DFT results

[HSE06 ΔSCF on r2SCAN+rVV10 geometries] hydroxylated (001) surface of monoclinic HfO2 with 7.6 bridging OH groups per nm², N atom (in C3H8HfN; bonded to 2 C and Hf) of the adsorbed product of the step O-H* + (O)2Hf(NEtMe)2* → (O)3Hf(NEtMe)* + HNEtMe (earlier: Hf(NEtMe)4 binds at O-H and loses NEtMe as HNEtMe, then the grafted group loses NEtMe as HNEtMe to another O-H), adsorption density 0.95 nm⁻² (remark: not checked against measurements; the product may have lower forms): N 1s BE shift with respect to N attached to 2 C and one Hf in gas-phase tetrakis(ethylmethylamino)hafnium = 0.00 eV